Relaxed structures from a DFT study of interstitial O near the interface of amorphous HfO2 on amorphous InGa3Zn2O8

They can include metastable forms and reference structures, such as a clean host or a free molecule. Learned potentials proposed many of the starting structures, and made any amorphous part.

A periodic cell (Ga30Hf40In10O161Zn20, charge -2), relaxed in r2SCAN:
261
Lattice="11 0 0 0 11 0 0 0 25.96" pbc="T T T"
O 6.289 8.375 0
Ga 0.895 4.829 0.166
O 0.654 1.338 0.382
Ga 1.81 9.363 0.553
O 4.293 0.001 0.667
O 4.516 5.749 0.764
O 0.489 8.098 0.845
O 10.29 5.835 0.929
O 3.446 8.464 0.913
Zn 4.778 1.899 0.991
In 9.749 2.459 1.095
O 7.704 9.964 1.297
Zn 7.297 0.858 1.698
O 1.837 5.523 1.658
O 7.183 5.867 1.695
Zn 7.074 7.981 1.779
In 9.789 9.807 1.809
O 1.055 10.384 1.942
Ga 1.41 1.317 2.13
O 6.217 2.647 2.146
Zn 5.695 4.594 2.07
Ga 4.501 9.799 2.1
O 3.165 2.051 2.19
Ga 0.508 6.778 2.255
O 0.588 3.059 2.38
O 9.008 7.78 2.353
O 9.342 0.868 2.463
Ga 8.882 5.634 2.545
In 3.468 6.789 2.468
O 8.892 3.742 2.562
Zn 2.635 3.866 2.711
O 5.231 8.113 2.864
O 5.772 0.089 2.98
O 1.702 7.871 3.151
O 4.232 4.937 3.395
O 3.346 10.192 3.491
Zn 7.528 2.901 3.643
O 10.582 5.819 3.55
Zn 4.053 1.044 3.733
Ga 1.497 9.688 3.722
Ga 0.146 4.089 3.886
O 10.28 9.664 3.969
O 1.155 0.799 4.055
O 8.163 6.07 4.305
In 10.059 0.822 4.502
In 9.028 7.984 4.504
Ga 6.724 10.709 4.49
O 1.881 4.315 4.556
Ga 5.421 7.951 4.73
O 7.082 8.944 4.704
O 7.988 1.049 4.928
O 3.459 6.957 4.876
O 10.211 3.004 5.037
O 6.563 3.604 5.112
Ga 3.441 5.104 5.18
O 3.659 2.032 5.278
Ga 7.182 5.231 5.573
O 1.581 9.375 5.573
O 5.884 6.506 5.724
O 5.823 0.311 5.974
In 1.857 1.326 6.011
Ga 2.725 8.089 6.113
Zn 5.003 2.991 6.234
O 4.53 8.771 6.341
O 10.771 0.388 6.538
O 9.69 7.961 6.473
Zn 10.988 9.371 6.688
Ga 7.421 1.204 6.772
Ga 10.373 3.46 6.815
O 4.036 4.632 6.862
Ga 4.668 10.471 7.12
O 0.999 2.724 7.3
O 7.891 5.25 7.296
O 10.472 5.219 7.277
O 2.947 0.1 7.405
Zn 5.571 7.245 7.43
O 6.277 2.396 7.596
O 9.038 2.377 7.599
Ga 9.049 6.69 7.653
O 1.939 7.529 7.667
O 8.272 10.825 7.74
Ga 9.898 0.652 8.238
O 7.327 7.731 8.223
Zn 0.842 5.957 8.283
O 5.727 10.526 8.6
In 7.627 3.684 8.741
O 0.277 9.937 8.653
Ga 7.354 9.52 8.819
Ga 4.105 4.736 8.887
O 4.464 6.77 8.919
Ga 2.098 10.462 8.936
Zn 1.688 2.693 9.016
O 3.689 2.903 9.059
Zn 5.403 1.654 9.215
O 10.117 6.973 9.247
Ga 2.763 7.509 9.398
O 5.95 4.755 9.516
O 2.278 5.592 9.547
O 3.403 9.292 9.503
Ga 10.606 8.788 10.029
O 1.806 0.833 10.072
O 9.88 1.098 10.068
O 8.827 9.484 10.074
O 7.095 2.176 10.166
In 6.28 6.743 10.177
O 8.761 4.283 10.502
O 1.288 7.996 10.529
O 6.306 8.937 10.471
O 4.675 0.814 10.75
O 1.156 3.315 10.721
Ga 4.759 10.006 10.658
Ga 9.47 5.973 10.78
Ga 8.273 1.064 11.021
In 3.207 2.179 11.221
O 8.101 7.05 11.176
Zn 0.37 0.389 11.325
O 3.674 4.272 11.344
Ga 1.888 4.983 11.435
Ga 7.848 8.981 11.64
O 10.899 5.382 11.738
Zn 7.3 3.607 11.771
O 10.869 9.579 11.852
In 10.353 3.191 12.018
O 5.236 6.716 11.96
O 7.525 10.843 12.17
O 4.331 9.508 12.368
O 8.485 2.199 12.524
Ga 4.787 5.076 12.523
Ga 1.134 8.143 12.453
O 2.148 6.546 12.676
O 0.241 1.481 12.844
O 2.93 1.347 13.094
O 5.987 3.818 13.081
Zn 5.578 8.265 13.145
O 1.631 4.117 13.152
O 7.513 8.464 13.358
O 10.6 7.567 13.488
Zn 3.285 10.486 13.584
O 8.868 5.271 13.664
Hf 0.111 5.559 13.889
Zn 10.061 9.418 13.851
O 2.123 8.742 14.017
Hf 7.396 0.818 14.107
Hf 1.563 2.405 14.125
Zn 8.284 6.96 14.243
O 10.557 3.575 14.278
O 4.194 5.312 14.275
Hf 3.149 7.008 14.598
O 8.824 10.646 14.72
O 5.678 1.858 14.915
O 4.95 7.921 14.935
O 0.262 10.402 15.046
Hf 5.204 3.806 15.182
O 8.49 2.092 15.307
O 1.631 5.819 15.25
O 6.175 10.461 15.258
O 3.147 3.003 15.527
Hf 8.886 4.164 15.465
O 3.156 10.699 15.512
O 6.926 4.935 15.622
O 10.128 5.796 15.781
O 0.839 1.742 15.927
Hf 10.02 0.799 15.997
O 8.002 7.748 16.055
Hf 1.568 9.43 16.152
Hf 4.773 0.58 16.29
Hf 6.236 8.697 16.371
O 2.768 7.696 16.56
O 0.049 8.022 16.78
Hf 0.72 6.083 17.038
O 0.175 3.934 17.082
Hf 1.971 2.915 17.246
O 5.28 3.91 17.198
O 8.498 4.254 17.526
O 10.043 10.334 17.465
O 5.507 7.155 17.578
O 4.897 9.781 17.648
O 6.138 1.158 17.692
Hf 6.821 5.489 17.746
Hf 9.177 8.369 17.676
O 9.629 1.773 17.818
O 3.586 1.672 17.868
O 7.476 9.53 17.928
O 2.29 4.829 18.022
O 2.161 9.999 17.952
Hf 3.702 8.067 18.393
O 8.248 6.752 18.641
O 1.134 1.672 18.728
Hf 10.061 3.595 18.746
Hf 5.332 2.73 18.86
O 10.795 5.715 18.881
O 1.728 7.487 19.029
Hf 10.195 0.39 19.186
Hf 6.568 10.893 19.244
Hf 2.739 0.395 19.354
O 6.169 4.642 19.469
O 10.139 8.357 19.526
O 3.911 6.419 19.657
O 7.012 2.021 19.857
Hf 1.83 5.58 19.893
O 4.72 0.886 20.018
O 3.454 9.382 20.06
O 8.473 10.744 20.102
O 8.878 4.471 20.178
O 0.822 10.688 20.232
O 0.782 3.867 20.29
O 9.888 2.042 20.416
O 4.183 3.389 20.43
Hf 9.468 6.426 20.378
Hf 0.935 8.687 20.501
O 6.218 9.699 20.926
Hf 4.786 5.278 21.135
O 2.424 1.503 21.177
Hf 7.685 3.243 21.268
O 0.411 6.729 21.281
O 8.098 7.629 21.322
Hf 0.613 2.254 21.438
O 2.706 5.559 21.731
Hf 8.164 9.577 21.794
Hf 4.441 9.001 21.853
Hf 4.258 1.961 21.998
O 6.663 4.865 21.999
O 5.331 7.132 22.017
O 10.293 9.385 21.955
O 2.332 8.397 22.098
O 6.262 2.12 22.517
O 9.142 5.628 22.452
O 4.303 10.916 22.536
O 8.74 2.745 22.934
O 4.266 3.929 22.895
Hf 7.259 6.635 22.931
Hf 1.674 6.736 23.04
O 0.514 3.416 23.085
O 0.449 0.897 23.215
O 7.18 8.694 23.459
O 8.697 10.724 23.479
Hf 10.695 10.124 23.733
Hf 9.718 4.308 23.817
O 3.206 1.677 24.025
O 0.41 8.191 23.988
O 4.272 8.884 24.026
Hf 7.131 2.199 24.397
O 3.124 6.323 24.404
O 0.335 5.761 24.482
O 5.808 5.936 24.485
Hf 1.297 2.135 24.637
Hf 3.958 10.827 24.557
O 6.105 0.294 24.707
O 8.478 6.65 24.719
Hf 4.165 4.456 24.757
O 8.059 3.95 25.007
O 1.938 10.303 24.958
Hf 7.514 9.914 25.115
O 5.451 2.997 25.407
Hf 10.225 7.33 25.368
Hf 4.639 7.425 25.367
O 10.702 3.479 25.511
O 2.353 3.795 25.459
O 9.619 9.399 25.493
Zn 7.259 5.492 25.796
O 8.237 1.319 25.898

A periodic cell (Ga30Hf40In10O161Zn20, charge -2), relaxed in r2SCAN:
261
Lattice="11 0 0 0 11 0 0 0 25.96" pbc="T T T"
O 6.259 8.415 0
Ga 0.87 4.842 0.169
O 0.646 1.356 0.385
Ga 1.797 9.375 0.548
O 4.29 0.018 0.657
O 4.503 5.757 0.743
O 0.483 8.103 0.829
O 10.279 5.841 0.915
O 3.432 8.48 0.906
Zn 4.781 1.914 0.996
In 9.744 2.482 1.105
O 7.703 9.989 1.28
O 1.83 5.546 1.643
Zn 7.298 0.882 1.7
O 7.171 5.887 1.697
Zn 7.073 8.004 1.773
In 9.785 9.831 1.807
O 1.04 10.397 1.924
Ga 1.406 1.334 2.131
O 6.222 2.657 2.139
Zn 5.706 4.608 2.107
Ga 4.5 9.815 2.094
O 3.16 2.072 2.175
Ga 0.497 6.793 2.247
O 9.006 7.799 2.339
O 0.582 3.085 2.369
O 9.329 0.89 2.461
In 3.455 6.81 2.471
O 8.878 3.763 2.556
Ga 8.865 5.652 2.563
Zn 2.634 3.888 2.698
O 5.228 8.127 2.846
O 5.769 0.103 2.975
O 1.687 7.887 3.145
O 4.226 4.966 3.379
O 10.574 5.832 3.537
O 3.328 10.212 3.464
Zn 4.051 1.055 3.719
Zn 7.538 2.913 3.657
Ga 1.475 9.703 3.712
Ga 0.153 4.11 3.89
O 10.288 9.687 3.949
O 1.144 0.814 4.025
O 8.159 6.097 4.312
In 10.057 0.848 4.511
O 1.889 4.354 4.529
In 9.037 8.005 4.501
Ga 6.732 10.742 4.49
Ga 5.44 7.963 4.71
O 7.091 8.972 4.671
O 7.99 1.098 4.919
O 3.464 6.988 4.866
O 10.225 3.032 5.045
O 6.533 3.686 5.052
Ga 3.443 5.136 5.17
O 3.651 2.022 5.269
Ga 7.211 5.259 5.619
O 1.596 9.422 5.569
O 5.894 6.53 5.726
O 5.842 0.35 5.968
In 1.86 1.257 5.992
Ga 2.741 8.128 6.109
Zn 5.02 2.99 6.186
O 4.549 8.814 6.301
O 9.724 7.973 6.441
O 10.791 0.398 6.525
Zn 10.994 9.388 6.709
Ga 7.453 1.241 6.791
Ga 10.44 3.495 6.827
O 4.035 4.627 6.833
Ga 4.692 10.498 7.107
O 1.051 2.695 7.266
O 10.557 5.239 7.293
O 7.949 5.269 7.328
O 2.972 0.105 7.427
Zn 5.635 7.36 7.402
O 6.317 2.472 7.53
O 9.119 2.414 7.627
Ga 9.117 6.718 7.682
O 1.986 7.601 7.682
O 8.337 10.852 7.699
O 7.374 7.807 8.184
Ga 9.932 0.704 8.261
Zn 0.823 6.058 8.405
O 5.765 10.55 8.569
O 0.288 9.999 8.674
In 7.663 3.674 8.817
Ga 4.187 4.757 8.798
Ga 7.402 9.582 8.807
Zn 1.916 2.644 8.886
O 4.529 6.808 8.867
O 3.836 2.901 9.043
Ga 2.132 10.431 8.954
Zn 5.464 1.612 9.179
O 10.225 7.088 9.165
Ga 2.838 7.533 9.389
O 5.989 4.779 9.471
O 2.388 5.621 9.546
O 3.478 9.31 9.526
O 7.251 1.906 9.872
Ga 10.598 8.754 9.988
O 1.883 0.797 10.108
O 9.956 1.2 10.138
In 6.322 6.759 10.107
O 8.851 9.627 10.08
O 1.363 8.051 10.525
O 6.335 8.94 10.46
O 1.368 3.309 10.581
O 8.808 4.214 10.608
Ga 4.809 10.003 10.71
O 4.777 0.811 10.799
O 8.198 7.162 10.929
Ga 8.233 1.026 11.059
In 3.286 2.145 11.23
Zn 0.449 0.278 11.338
Ga 9.338 5.883 11.334
In 10.459 3.037 11.41
O 3.768 4.218 11.396
Ga 2.015 4.973 11.39
O 0.042 5.293 11.633
Ga 7.887 8.972 11.618
O 10.855 9.527 11.865
O 5.43 6.649 11.982
O 7.509 10.772 12.212
Ga 1.165 8.087 12.422
O 4.431 9.454 12.42
Ga 4.892 5.037 12.534
O 8.41 2.082 12.601
Zn 7.776 3.879 12.562
O 0.177 1.571 12.695
O 2.237 6.51 12.652
O 2.842 1.25 13.063
O 1.684 4.06 13.117
O 6.026 3.777 13.205
O 8.884 5.372 13.157
Zn 5.713 8.207 13.173
O 7.685 8.334 13.34
O 10.636 7.455 13.408
Zn 3.309 10.424 13.571
Hf 0.17 5.406 13.783
Zn 10.006 9.322 13.797
Hf 1.473 2.356 14.047
O 2.13 8.693 14.005
Hf 7.392 0.781 14.094
O 4.238 5.287 14.29
O 10.558 3.575 14.367
Zn 8.466 6.866 14.396
Hf 3.16 6.963 14.588
O 8.802 10.58 14.726
O 5.664 1.808 14.93
O 4.968 7.87 14.93
O 0.239 10.333 15.002
Hf 5.212 3.758 15.195
O 1.589 5.792 15.226
O 8.497 2.018 15.348
O 6.146 10.401 15.256
O 3.139 2.977 15.493
O 3.132 10.658 15.5
O 9.978 5.814 15.6
O 7.133 4.806 15.652
Hf 9.053 3.967 15.803
O 0.801 1.701 15.89
Hf 10.005 0.693 15.996
O 7.966 7.679 16.122
Hf 1.566 9.391 16.123
Hf 4.756 0.526 16.278
Hf 6.213 8.661 16.382
O 2.76 7.674 16.548
O 10.994 7.963 16.769
O 0.005 3.925 17.008
Hf 0.603 6.031 16.968
Hf 1.935 2.883 17.169
O 5.308 3.952 17.206
O 10.044 10.282 17.474
O 5.497 7.119 17.602
O 4.87 9.746 17.641
O 6.106 1.148 17.68
O 8.495 4.176 17.736
Hf 9.146 8.353 17.719
O 3.555 1.692 17.834
O 9.643 1.75 17.82
Hf 6.832 5.473 17.769
O 7.457 9.52 17.932
O 2.131 10.005 17.921
O 2.168 4.794 17.955
Hf 3.679 8.038 18.387
O 1.119 1.707 18.697
O 8.247 6.719 18.681
Hf 5.317 2.722 18.851
Hf 10.131 3.548 18.879
O 10.781 5.683 18.882
O 1.716 7.494 19.038
Hf 10.184 0.364 19.184
Hf 6.55 10.897 19.244
Hf 2.723 0.4 19.323
O 6.214 4.604 19.505
O 10.131 8.345 19.54
O 3.872 6.342 19.605
O 6.99 2.005 19.85
Hf 1.811 5.579 19.864
O 4.694 0.878 19.984
O 3.432 9.37 20.047
O 8.461 10.741 20.089
O 0.827 10.691 20.211
O 0.794 3.849 20.319
O 8.953 4.439 20.298
O 9.927 1.997 20.425
O 4.187 3.387 20.431
Hf 9.464 6.429 20.425
Hf 0.939 8.691 20.51
O 6.203 9.717 20.921
O 2.423 1.493 21.157
Hf 4.747 5.287 21.16
Hf 7.593 3.281 21.257
O 0.403 6.721 21.274
O 8.079 7.643 21.321
Hf 0.621 2.216 21.474
O 2.684 5.573 21.714
Hf 8.152 9.59 21.793
Hf 4.425 9.023 21.852
O 10.289 9.4 21.945
Hf 4.234 1.977 22.015
O 6.631 4.901 22.022
O 5.296 7.153 21.987
O 2.314 8.406 22.1
O 6.231 2.138 22.513
O 9.123 5.702 22.516
O 4.296 10.937 22.534
O 8.705 2.772 22.895
O 4.238 3.952 22.902
Hf 1.656 6.738 23.046
Hf 7.236 6.672 22.957
O 0.515 3.416 23.087
O 0.448 0.903 23.22
O 7.134 8.73 23.439
O 8.695 10.729 23.471
Hf 10.692 10.126 23.736
Hf 9.714 4.296 23.793
O 3.195 1.689 24.016
O 0.394 8.194 23.977
O 4.252 8.898 24.017
Hf 7.117 2.225 24.397
O 3.109 6.339 24.395
O 0.311 5.767 24.471
O 5.791 5.965 24.478
Hf 3.951 10.838 24.559
O 6.101 0.314 24.698
Hf 1.292 2.148 24.653
Hf 4.151 4.48 24.778
O 8.415 6.755 24.764
O 8.048 3.991 24.977
O 1.925 10.316 24.95
Hf 7.507 9.932 25.112
O 5.442 3.014 25.398
Hf 10.206 7.34 25.369
Hf 4.622 7.446 25.375
O 10.683 3.485 25.498
O 2.337 3.81 25.459
O 9.623 9.425 25.487
Zn 7.249 5.516 25.8
O 8.231 1.354 25.884

A periodic cell (Ga30Hf40In10O161Zn20), relaxed in r2SCAN:
261
Lattice="11 0 0 0 11 0 0 0 25.96" pbc="T T T"
O 6.265 8.393 0.013
Ga 0.864 4.844 0.176
O 0.636 1.331 0.386
Ga 1.802 9.363 0.555
O 4.512 5.738 0.735
O 4.285 10.98 0.665
O 0.481 8.095 0.849
O 10.271 5.836 0.941
O 3.431 8.449 0.91
Zn 4.774 1.88 0.981
In 9.755 2.425 1.102
O 7.701 9.956 1.314
Zn 7.292 0.841 1.72
O 1.824 5.504 1.666
O 7.176 5.847 1.703
Zn 7.07 7.962 1.782
In 9.788 9.792 1.83
O 1.049 10.368 1.954
Ga 1.41 1.282 2.14
O 6.222 2.608 2.136
Zn 5.701 4.564 2.058
Ga 4.496 9.76 2.093
O 3.161 2.017 2.176
Ga 0.507 6.77 2.266
O 9.007 7.766 2.348
O 0.593 3.021 2.394
O 9.339 0.847 2.484
Ga 8.892 5.611 2.525
In 3.466 6.748 2.458
O 8.909 3.721 2.551
Zn 2.621 3.83 2.695
O 5.223 8.064 2.856
O 5.776 0.041 2.99
O 1.715 7.843 3.155
O 4.237 4.874 3.367
O 3.348 10.154 3.488
Zn 7.55 2.88 3.607
O 10.591 5.793 3.557
Zn 4.066 0.999 3.697
Ga 1.508 9.648 3.743
Ga 0.154 4.062 3.892
O 10.306 9.618 3.989
O 1.172 0.746 4.081
O 8.179 6.024 4.295
In 10.081 0.776 4.519
In 9.051 7.931 4.503
Ga 6.735 10.623 4.485
O 1.892 4.256 4.567
Ga 5.433 7.852 4.711
O 7.087 8.856 4.7
O 3.476 6.867 4.867
O 8.023 0.92 4.973
O 10.234 2.956 5.043
O 6.627 3.53 5.108
O 3.696 1.985 5.243
Ga 3.474 5.012 5.16
Ga 7.223 5.168 5.561
O 1.612 9.284 5.601
O 5.889 6.404 5.712
O 5.854 0.202 5.998
In 1.917 1.27 6.007
Ga 2.745 7.98 6.119
Zn 5.089 2.863 6.17
O 4.56 8.661 6.348
O 9.722 7.879 6.472
O 10.814 0.309 6.571
Zn 0.001 9.298 6.683
Ga 7.444 1.053 6.794
Ga 10.439 3.379 6.817
O 4.079 4.479 6.834
Ga 4.718 10.342 7.137
O 1.069 2.661 7.313
O 10.504 5.123 7.335
O 7.917 5.187 7.297
O 3.017 0.027 7.378
Zn 5.682 7.222 7.401
O 6.32 2.293 7.584
O 9.098 2.287 7.589
Ga 9.112 6.606 7.657
O 2.016 7.365 7.686
O 8.306 10.714 7.828
Ga 9.924 0.594 8.225
Zn 0.914 5.834 8.31
O 7.397 7.637 8.266
O 5.768 10.396 8.64
In 7.706 3.58 8.68
O 0.358 9.797 8.674
Ga 4.201 4.615 8.76
O 4.548 6.608 8.837
Ga 7.442 9.395 8.927
Ga 2.161 10.321 8.862
Zn 1.761 2.626 9.033
Zn 5.475 1.506 9.199
O 3.766 2.819 9.163
O 10.188 6.902 9.257
Ga 2.873 7.352 9.397
O 3.476 9.156 9.421
O 5.998 4.568 9.583
O 2.38 5.415 9.589
O 1.962 0.743 9.976
O 9.902 0.957 10.057
O 7.203 1.998 10.077
Ga 10.721 8.679 10.068
In 6.273 6.6 10.181
O 8.923 9.274 10.229
O 8.879 4.158 10.468
O 6.368 8.81 10.525
O 1.415 7.841 10.563
Ga 4.802 9.868 10.608
O 1.064 3.124 10.746
Ga 9.53 5.891 10.739
O 4.873 0.681 10.835
Ga 8.305 0.867 11.039
Zn 0.493 0.452 11.151
In 3.325 1.959 11.218
O 8.052 6.802 11.21
Ga 1.818 4.762 11.402
Zn 7.195 3.431 11.508
O 3.499 3.978 11.719
O 0.028 5.417 11.672
O 4.922 6.667 11.775
Ga 7.878 8.718 11.78
O 0.191 9.585 11.856
In 10.228 3.142 12.024
O 4.139 9.297 12.24
O 7.682 10.622 12.247
Ga 1.448 8.127 12.428
O 8.302 2.072 12.505
Ga 4.673 5.064 12.522
O 10.928 1.264 12.812
O 6.243 4.195 12.89
O 2.175 6.355 12.853
O 2.764 0.981 12.955
Zn 5.402 8.093 13.092
O 9.735 7.126 13.187
O 1.226 3.77 13.304
O 7.264 8.194 13.418
Zn 10.435 10.309 13.507
O 10.967 7.739 13.726
Zn 3.448 10.287 13.667
O 9.678 4.227 13.778
Hf 0.211 5.602 13.841
Hf 7.403 0.776 14.083
Hf 1.46 1.977 14.088
O 2.183 8.65 14.133
O 4.365 5.232 14.397
Zn 8.234 6.915 14.54
O 5.692 2.052 14.642
O 8.946 10.654 14.716
Hf 3.177 6.878 14.764
Hf 5.888 4.045 14.965
O 4.879 7.958 14.977
O 0.594 10.911 15.091
O 8.392 2.112 15.34
O 6.102 10.637 15.259
O 7.486 5.148 15.411
O 1.669 5.611 15.371
O 2.898 2.39 15.512
O 0.144 2.385 15.634
O 3.35 10.578 15.571
O 10.156 5.88 15.656
Hf 9.324 3.978 15.818
Hf 9.908 0.845 16.091
Hf 4.596 1.049 16.089
Hf 1.566 9.471 16.162
O 7.839 7.747 16.259
Hf 6.131 8.879 16.427
O 2.655 7.645 16.635
O 10.998 8.118 16.727
O 5.54 3.975 16.946
Hf 0.714 6.222 17.078
Hf 1.823 3.024 17.164
O 0.014 4.116 17.171
O 5.425 7.201 17.544
O 10.16 10.386 17.48
O 5.951 1.228 17.584
O 8.46 4.317 17.641
Hf 9.146 8.489 17.717
Hf 6.889 5.708 17.753
O 7.527 9.748 17.828
O 9.502 1.849 17.873
O 3.531 1.952 17.896
O 2.204 10.06 17.901
O 2.238 4.841 18.037
O 4.973 9.716 17.971
Hf 3.667 8.104 18.45
O 1.061 1.708 18.466
O 8.246 6.877 18.722
Hf 5.323 2.898 18.755
Hf 10.018 3.664 18.925
O 10.754 5.796 18.924
O 1.648 7.538 19.021
Hf 10.076 0.414 19.232
Hf 6.411 10.949 19.188
Hf 2.702 0.509 19.3
O 6.068 4.849 19.352
O 10.124 8.481 19.537
O 3.826 6.497 19.698
O 6.936 2.141 19.77
Hf 1.771 5.636 19.925
O 4.652 0.941 19.977
O 3.257 9.452 20.112
O 8.358 10.819 20.104
O 0.785 10.815 20.179
O 0.729 3.883 20.29
O 8.826 4.554 20.265
O 9.87 2.083 20.446
O 4.25 3.454 20.416
Hf 9.462 6.526 20.454
Hf 0.961 8.796 20.528
O 6.143 9.756 20.914
O 2.382 1.631 21.097
Hf 4.746 5.342 21.156
Hf 7.608 3.26 21.297
O 0.399 6.808 21.287
O 8.061 7.705 21.337
Hf 0.567 2.277 21.52
O 2.65 5.58 21.746
Hf 8.089 9.65 21.801
Hf 4.378 9.056 21.864
O 10.268 9.485 21.932
Hf 4.23 2.015 21.975
O 6.637 4.913 21.961
O 5.296 7.188 22.02
O 2.287 8.443 22.154
O 6.24 2.137 22.502
O 9.129 5.72 22.494
O 4.242 10.973 22.521
O 8.72 2.791 22.925
O 4.246 3.967 22.888
Hf 7.227 6.69 22.951
O 0.49 3.466 23.113
Hf 1.632 6.768 23.073
O 0.438 0.928 23.222
O 7.154 8.733 23.474
O 8.66 10.768 23.491
Hf 10.655 10.154 23.743
Hf 9.676 4.355 23.847
O 3.173 1.717 24.015
O 0.333 8.211 23.974
O 4.264 8.926 24.018
Hf 7.113 2.202 24.41
O 3.097 6.351 24.406
O 0.303 5.789 24.504
O 5.784 5.961 24.463
Hf 3.929 10.866 24.558
O 6.075 0.318 24.702
Hf 1.278 2.166 24.665
Hf 4.142 4.474 24.77
O 8.435 6.669 24.752
O 8.023 3.962 25.011
O 1.921 10.308 24.96
Hf 7.489 9.943 25.143
O 5.428 3.004 25.402
Hf 10.184 7.357 25.391
Hf 4.619 7.453 25.356
O 10.672 3.488 25.52
O 2.328 3.819 25.465
O 9.594 9.422 25.499
Zn 7.209 5.502 25.799
O 8.217 1.311 25.898
